| Formula | Space group | Method | Volume [Å³ per atom] |
|---|---|---|---|
| GeS3 | P-3m1 | r2SCAN+rVV10 | 21.6 |